DFT results

According to BLYP, Ga(Sn) (next to 4 Si) in SiSn [#8] (25% Ga doping) has an electronic density of states near the Fermi level (within about 0.4 eV) of 0.242 states/eV per atom.

According to DFT (r2SCAN), Mg substituting for Cu in CaCuO2 [P4/mmm] (25% Mg) has an electronic density of states near the Fermi level (within about 0.4 eV) of 0.151 states/eV per atom.